Simulation summary

Crystal  System  Method  Remark  Initial-state P 2p BE shift vs. the perfect crystal (avg. of 3 atoms, 2.8 Å from defect center) [eV]  Initial-state In 3d BE shift vs. the perfect crystal (avg. of 3 atoms, 3.3 Å from defect center) [eV]  Initial-state In 3d BE shift vs. the perfect crystal (avg. of 6 atoms, 4.2 Å from defect center) [eV]  Initial-state In 3d BE shift vs. the perfect crystal (avg. of 3 atoms, 5.0 Å from defect center) [eV]
InP (indium phosphide)  Se–vacancy complex (Se_P–V_In), q = -2  r2SCAN  such values missed their lab check, which had only other elements; one k-point can split like atoms by about 0.3 eV  -1.01  -0.16  -0.61  -0.63